First-principles data

PBEsol predicts that the (100) surface of Cr2AlAs in P21 (14.0 Å film) has a surface energy of 1.72 J/m².